## monoclinic WNbSe5 [P21/m]
TM results
remark: doubtful: it includes the strain energy of another functional's geometry
formation energy from the elements: -0.62 eV/atom

## trigonal MgS [P3m1]
r²SCAN results
formation energy from the elements: -1.66 eV/atom
measured: MgS (rock-salt, Fm-3m): formation enthalpy = -351 kJ/mol (298 K)

## trigonal NbSiC2 [P3m1]
TPSS results
remark: doubtful: it includes the strain energy of another functional's geometry
formation energy from the elements: 0.03 eV/atom

## trigonal TiHf2S5Se [P3m1]
r²SCAN+D3(BJ) results
formation energy from the elements: -1.71 eV/atom

## SrYMg4Ir2 [Amm2]
mBEEF results
remark: doubtful: it includes the strain energy of another functional's geometry
formation energy from the elements: -0.36 eV/atom

## orthorhombic SnAg2S2Te [Cmc21]
HSE results
formation energy from the elements: -0.27 eV/atom

## tetragonal InAg6V [P4/mmm]
MACE-MPA-0 (machine-learned potential) results
remark: not the ground state
formation energy from the elements: 0.16 eV/atom

## triclinic MnGe2O5 [P-1]
SCAN results
remark: not the ground state; doubtful: it includes the strain energy of another functional's geometry
formation energy from the elements: -1.86 eV/atom

## rhombohedral CuLaF6 [R-3]
GGA-PBEsol results
formation energy from the elements: -2.69 eV/atom

## tetragonal NiPtSi [P4/nmm]
optB88-vdW results
remark: doubtful: it includes the strain energy of another functional's geometry
formation energy from the elements: -0.58 eV/atom

## hexagonal NiCo3 [P63/mmc]
SCAN+rVV10 results
formation energy from the elements: -0.05 eV/atom

## tetragonal SnGe3 [P-4m2]
PET-OMat-S (machine-learned potential) results
formation energy from the elements: 0.04 eV/atom

## VMoBr6 [R-3]
GGA-PBEsol results
formation energy from the elements: -0.78 eV/atom

## Au7Ni2 [P-31m]
SevenNet-l3i5 (machine-learned potential) results
formation energy from the elements: 0.13 eV/atom

## SnTa2O6 [C2/c]
GGA-PBEsol results
formation energy from the elements: -2.56 eV/atom

## orthorhombic In5Ni [Pmma]
r²SCAN results
formation energy from the elements: -0.07 eV/atom